Calculated properties

| crystal | space group | theory | mixing enthalpy with respect to Fm-3m PbTe and Fm-3m PbSe [meV/atom] |
|---|---|---|---|
| ordered PbTe0.5Se0.5 | P4/mmm, No. 123 | GFN1-xTB (tight binding) | 39.53 |